First-principles data

LaHgSbS [R-3m], -3.6% biaxial strain in the (0001) plane / SOGGA11-X / theoretical lowest direct bandgap: 1.913 eV